First-principles data

[r2SCAN ΔSCF on r2SCAN+rVV10 geometries] α-cristobalite SiO2(101) with 4.9 single silanols per nm², C atom (in C10H10O3Y; bonded to H, 2 C and Y; C-C 1.40 Å, C-Y 2.64 Å) of the adsorbed product of the step O-Y(C5H5)2* + O3 → O-Y(C5H5)(C5H5O3)* (earlier: YCp3 binds at O-H and loses Cp as CpH), coverage 0.61 per nm² (remark: its lab check passed, but had no case like this; the product may have lower forms): binding energy Eb of the carbon 1s level with respect to the vacuum level of the surface without adsorbates (calibrated to one measured line) = 290.29 eV
[r2SCAN ΔSCF on r2SCAN+rVV10 geometries] bare Cu(111), C atom (bonded to 2 H, N and C) of intact adsorbed (3-dimethylaminopropyl)dimethylindium, coverage 1.14 per nm² (remark: its lab check passed, but had no case like this; partly dissociated, with a bond stretched by over 18%; at best metastable, as a reacted form is lower): C 1s core-level binding energy (CLBE, Fermi-level reference, aligned to one measured peak) = 285.32 eV
[r2SCAN ΔSCF on r2SCAN+rVV10 geometries] adsorbate-free Pd(111), C atom (in C5O5W; bonded to O and W, and to Pd of the surface; one of 3 alike) of reacted W(CO)6 (split into C5O5W (on Pd) and CO (on Pd)), adsorbate coverage of 0.95 per nm² (remark: its lab check passed, but had no case like this; other products may be lower): C 1s core-level binding energy (CLBE, Fermi-level reference, aligned to one measured peak) = 285.45 eV
[PBEsol ΔSCF on r2SCAN+rVV10 geometries] adsorbate-free Pt(111), C atom (in C3NiO3; bonded to O and Ni, and to Pt of the surface; one of 2 alike) of the adsorbed product of the step Ni(CO)4 → Ni(CO)3* + CO*, adsorbate coverage of 0.94 per nm² (remark: its lab check passed, but had no case like this; the program warned about the relaxation's electronic state; the product may have lower forms): C 1s core-level binding energy (CLBE, Fermi-level reference, aligned to one measured peak) = 286.02 eV
[HSE06 ΔSCF on r2SCAN+rVV10 geometries] clean diamond C(100)(2×1), symmetric-dimer reconstruction, surface C atom (bonded to 3 C, and to B of the adsorbate; 0.1 Å above the adsorbate-free surface's top heavy atom) beside reacted BCl3 (split into BCl2 (on C) and Cl (on C)), adsorbate coverage of 0.99 per nm² (remark: its lab check passed, but had no case like this; other products may be lower): binding energy Eb of the carbon 1s level with respect to the vacuum level of the surface without adsorbates (calibrated to one measured line) = 290.63 eV, C 1s CLS relative to the substrate component = -0.37 eV
[HSE06 ΔSCF on r2SCAN+rVV10 geometries] clean anatase-TiO2(101) slab, C atom (bonded to 2 H, C and S) of intact adsorbed BuSH, adsorbate coverage of 0.86 per nm² (remark: its lab check passed, but had no case like this): binding energy Eb of the carbon 1s level with respect to the vacuum level of the surface without adsorbates (calibrated to one measured line) = 290.98 eV
[HSE06 ΔSCF on r2SCAN+rVV10 geometries] β-Si3N4(0001) slab terminated by 6.0 NH2 and 6.0 NH per square nanometer of surface, C atom (in a molecule with no bond to the surface; bonded to N and 3 C) of intact adsorbed Ta(NtBu)(NEt2)3, adsorbate coverage of 0.67 per nm² (remark: its lab check passed, but had no case like this): binding energy Eb of the carbon 1s level with respect to the vacuum level of the surface without adsorbates (calibrated to one measured line) = 290.15 eV
[HSE06 ΔSCF on r2SCAN+rVV10 geometries] bare hexagonal La2O3(0001), C atom (bonded to 3 H and N; one of 2 alike) of intact adsorbed SiMe3(NMe2), coverage 0.83 per nm² (remark: its lab check passed, but had no case like this; a little less sure, as it converged slowly): binding energy Eb of the carbon 1s level with respect to the vacuum level of the surface without adsorbates (calibrated to one measured line) = 290.52 eV